formula  space group  system  functional  remark  result
BN  No. 216  (100) slab, slab thickness 18.0 Å, stepped cleavage surface, lateral cell dimensions 5.11 × 5.11 Å, N at depth 0.05 Å from the uppermost atom  r2SCAN  may depend on the slab's thickness  Bader charge -2.24 e; shortest nitrogen-boron distance 1.445 angstrom
Al<sub>3</sub>Ni<sub>2</sub>  No. 164  (10-10) slab, D513 structure, 17.3 Å slab, cut between atomic planes 1.16 Å apart, with Al outermost on one side and Ni and Al on the other, reconstructed in a cell of 6.30 × 6.30 Å at 101°, on the side cut with Al outermost, for the outermost Al atom  r2SCAN  -  Bader charge 1.24 e; shortest aluminum-nickel distance 2.29 angstrom
LiNbO3  R3c  (10-11) surface, LiNbO3-type structure, 16.9 Å slab, with a stepped cut in a cell of 5.50 × 9.11 Å at 94°, on one of the slab's two faces, for the Li atom 0.80 Å below the outermost atom  r2SCAN  may depend on the slab's thickness; the slab may have begun to change phase, so it may depend on the thickness  Bader charge 0.90 e; shortest lithium-oxygen distance 1.898 angstrom
BeO  No. 186  (0001) slab, 21.9 Å WZ slab, stepped termination (2D cell 5.39 Å, 5.39 Å, 60°), O site 0.54 Å inward of one face's outermost atom  r2SCAN  may depend on the slab's thickness  Bader charge -1.74 e; shortest oxygen-beryllium distance 1.561 angstrom
SrF2  Fm-3m  (110) surface, fluorite-type structure, 16.4 Å slab, with a stepped cut in a cell of 4.09 × 11.58 Å, for the F atom 2.02 Å below the outermost atom  r2SCAN  -  Bader charge -0.86 e; shortest fluorine-strontium distance 2.438 angstrom
CuBe  Pm-3m  (111) surface, 15.4 Å slab, with a stepped cut in a cell of 3.78 × 6.54 Å, for the Cu atom 1.24 Å below the outermost atom  r2SCAN  -  Bader charge -1.32 e; shortest copper-beryllium distance 2.287 angstrom
Ti2N  P42/mnm  (100) surface, anti-rutile-type structure, 19.7 Å slab, with a stepped cut in a cell of 3.02 × 9.87 Å, on one of the slab's two faces, for the N atom 0.65 Å below the outermost atom  r2SCAN  r2SCAN probably overstates the clean faces' magnetism  Bader charge -1.88 e; shortest nitrogen-titanium distance 2.003 angstrom; atomic moment μ<sub>at</sub> 0.05 μ_B
BaTiO3  P4mm  (110) surface, tetragonal perovskite structure, 16.8 Å slab, a cut that shares one atomic plane's atoms between the two sides, with O outermost on both sides, reconstructed in a cell of 6.96 × 6.96 Å at 107°, for the O atom 0.47 Å below the outermost atom  r2SCAN  in r2SCAN the structure is unstable, or nearly so, even before it's strained; may depend on the slab's thickness  Bader charge -1.20 e; shortest oxygen-titanium distance 1.738 angstrom
IrSi  No. 62  (001) slab, MnP-type structure, axes b < a < c, 18.8 Å slab, with a stepped cut in a cell of 5.54 × 6.50 Å, for the Si atom 0.29 Å below the outermost atom  r2SCAN  r2SCAN probably overstates the clean faces' magnetism  Bader charge 1.00 e; shortest silicon-iridium distance 2.356 angstrom